| Formula | Symmetry | Functional | Remark | Result |
|---|---|---|---|---|
| Ga$_2$Se$_2$S | No. 160 | rev-vdW-DF2 | - | density 4.895 g/cm³; mean nearest-neighbour (NN) spacing 2.418 Å; lattice parameter a 3.745 Å; lattice parameter c 27.59 Å; average nearest-neighbor distance at the 6-coordinate Ga site 2.716 Å |
| TaCoSi | No. 111 | r²SCAN | - | density 9.885 g/cm³; mean nearest-neighbour (NN) spacing 2.441 Å; lattice parameter a 5.692 Å; lattice parameter c 5.559 Å |
| In$_5$Ga$_2$Sb$_7$ | No. 160 | r²SCAN | - | density 5.553 g/cm³; mean nearest-neighbour (NN) spacing 2.760 Å; lattice parameter a 4.556 Å; lattice parameter c 78.17 Å; average nearest-neighbor distance at the 4-coordinate Sb site 2.791 Å |
| Ru4PtNi | P3m1 | r²SCAN | - | density 13.58 g/cm³; mean nearest-neighbour (NN) spacing 2.584 Å; lattice parameter a 2.698 Å; lattice parameter c 12.76 Å; average nearest-neighbor distance at the 12-coordinate Pt site 2.729 Å |
| ZrV$_2$C$_2$ | No. 71 | r²SCAN | - | density 5.854 g/cm³; mean nearest-neighbour (NN) spacing 2.072 Å; lattice parameter a 3.113 Å; cell length b 3.996 Å; lattice parameter c 9.900 Å; average nearest-neighbor distance at the 4-coordinate V site 2.024 Å |
| VSn2S2Te2Se2 | C2/m | rev-vdW-DF2 | - | density 5.595 g/cm³; mean nearest-neighbour (NN) spacing 2.586 Å; lattice parameter a 14.24 Å; cell length b 3.638 Å; lattice parameter c 8.913 Å; β (conventional cell) 100.2 ° |
| Ba$_2$Hg$_2$PBiO | No. 8 | r²SCAN | doubtful: the cells may differ in a second way, such as a distortion that only some of them made, so their differences needn't come from the stated change | density 7.478 g/cm³; mean nearest-neighbour (NN) spacing 2.549 Å; lattice parameter a 13.02 Å; cell length b 4.492 Å; lattice parameter c 7.422 Å; β (conventional cell) 107.5 ° |
| 2H-WSSe | No. 186 | r2SCAN+rVV10 | - | density 8.508 g/cm³; mean nearest-neighbour (NN) spacing 2.461 Å; lattice parameter a 3.256 Å; lattice parameter c 12.54 Å; average nearest-neighbor distance at the 6-coordinate W site 2.485 Å |
| Pt$_5$AuP | No. 123 | r²SCAN | - | density 18.26 g/cm³; mean nearest-neighbour (NN) spacing 2.520 Å; lattice parameter a 3.908 Å; lattice parameter c 7.165 Å; average nearest-neighbor distance at the 12-coordinate Au site 2.859 Å |
| Mg$_3$WNi$_{12}$ | No. 123 | r²SCAN | - | density 8.533 g/cm³; mean nearest-neighbour (NN) spacing 2.528 Å; lattice parameter a 3.605 Å; lattice parameter c 14.39 Å; average nearest-neighbor distance at the 12-coordinate Ni site 2.548 Å |
| NaTe$_3$ | No. 12 | GGA-PBEsol | - | density 4.726 g/cm³; mean nearest-neighbour (NN) spacing 2.956 Å; lattice parameter a 15.72 Å; cell length b 5.770 Å; lattice parameter c 6.288 Å; β (conventional cell) 90.25 ° |
| ZrCoSi3 | Cmmm | r²SCAN | - | density 5.242 g/cm³; mean nearest-neighbour (NN) spacing 2.311 Å; lattice parameter a 3.835 Å; cell length b 20.44 Å; lattice parameter c 3.788 Å; average nearest-neighbor distance at the 5-coordinate Co site 2.194 Å |